compound	symmetry	case	functional	remark	result
Y<sub>2</sub>Ir<sub>4</sub>RhB<sub>4</sub>	Fmmm	Pd incorporated on the Ir sublattice (Pd<sub>Ir</sub>) (site 1 of 2), 1 in every 12 substituted	BEEF-vdW	-	density of states within about 0.4 eV of the Fermi energy 0.330 states/eV per atom
HfPd<sub>2</sub>In	P4/mmm	Al incorporated on the In sublattice (Al<sub>In</sub>), 1 in every 8, with +1.6% equibiaxial strain parallel to (001) in the ordered crystal's frame	optPBE-vdW	-	density of states within about 0.4 eV of the Fermi energy 0.532 states/eV per atom
Au<sub>8</sub>Al	I4/mmm	-	EAM (force field)	-	elastic tensor component C<sub>44</sub> 38.93 GPa; Poisson's ratio (Voigt–Reuss–Hill average) 0.418; polycrystalline longitudinal sound velocity 3.269 km s⁻¹; transverse acoustic velocity v<sub>T</sub> in polycrystalline form 1.229 km s⁻¹; θ<sub>D</sub>^el 161.5 K
Cu<sub>3</sub>SbSe<sub>4</sub>	I-42m	Rh incorporated on the Sb sublattice (Rh<sub>Sb</sub>), 1 in every 4 substituted	HSE06	-	density of states within about 0.4 eV of the Fermi energy 0.085 states/eV per atom
TaNb2WS8	P-6m2	Se substituting for S (site 3 of 4), 1 in 32	HSE06+D3(BJ)	doubtful: the cell isn't fully relaxed	substitutional energy 0.30 eV
LaRu	P63/mmc	neutral C interstitial, 32-atom cell	TM	doubtful	density of states within about 0.4 eV of the Fermi energy 0.629 states/eV per atom
Sr<sub>2</sub>ZnPAs	Cmc2<sub>1</sub>	(100) surface, film thickness 6.3 Å	GAM	-	CBM depth below vacuum 3.33 eV
Mg<sub>2</sub>Rh	I4/mcm	Li incorporated on the Mg sublattice (Li<sub>Mg</sub>), 1 in every 16 substituted	HSE06	-	density of states within about 0.4 eV of the Fermi energy 0.274 states/eV per atom